formula & theory & remark & standard deviation over sites of the Fermi level, counted upwards from the conduction band minimum, at which the ion takes two electrons and parts into a neutral O vacancy and a distant ion (charge +1) [eV] \\
\hline
Cl on O's site in amorphous In-Ga-Zn oxide (In:Ga:Zn = 1:3:6) & r2SCAN & a learned potential made the glass; not checked against measurements; some of the neutral vacancies are shallow in r2SCAN, and may ionise in a larger cell & 0.33 \\